Computed values

reaction Ni(CH2CHCH2)(Cp)* + O* → Ni(CH2CHCH)(Cp)* + OH* on Ni(111) by harmonic transition-state theory on optB88-vdW//rev-vdW-DF2 (remark: the same calculation in rev-vdW-DF2 missed its lab check on barriers) => common logarithm of the rate constant of the forward reaction in s⁻¹ per site, at 200 °C and unit coverages 2.3, common logarithm of the rate constant of the forward reaction in s⁻¹ per site, at 300 °C and unit coverages 4.1, common logarithm of the rate constant of the forward reaction in s⁻¹ per site, at 400 °C and unit coverages 5.4, log₁₀(k_−1/s⁻¹), reverse step, per site with θ = 1 for each reacting adsorbate, T = 300 °C -7.4
the reaction Al(C2H5)F2* → Al(C2H5)F* + F* on Al/Rh-terminated RhAl(110) by harmonic transition-state theory on r²SCAN+rVV10//rev-vdW-DF2 (remark: the same calculation in rev-vdW-DF2 missed its lab check on barriers) => lg(k_fwd/s⁻¹) at 200 °C 5.9, lg(k_fwd/s⁻¹) at 300 °C 7.2, lg(k_fwd/s⁻¹) at 400 °C 8.2, log₁₀(k_−1/s⁻¹), reverse step, per site with θ = 1 for each reacting adsorbate, T = 300 °C 11.5, log10 of the reactive sticking coefficient at 300 °C 0.0
CH3NC(CH3)O* → CH3NC(CH2)O* + H* on Ru(10-11) by harmonic transition-state theory on r²SCAN+rVV10//rev-vdW-DF2 (remark: the same calculation in rev-vdW-DF2 missed its lab check on barriers) => lg(k_fwd/s⁻¹) at 200 °C 8.0, lg(k_fwd/s⁻¹) at 300 °C 8.8, lg(k_fwd/s⁻¹) at 400 °C 9.4, log₁₀(k_−1/s⁻¹), reverse step, per site with θ = 1 for each reacting adsorbate, T = 300 °C 5.0
surface reaction HCO_ads → CO_ads + H_ads on CoSi2(110), Co/Si termination by harmonic transition-state theory on rev-vdW-DF2 (remark: this method missed its lab check on barriers; the saddle is mainly another motion than the bond's breaking) => lg(k_fwd/s⁻¹) at 200 °C 6.4, lg(k_fwd/s⁻¹) at 300 °C 7.7, lg(k_fwd/s⁻¹) at 400 °C 8.6, log₁₀(k_−1/s⁻¹), reverse step, per site with θ = 1 for each reacting adsorbate, T = 300 °C 1.6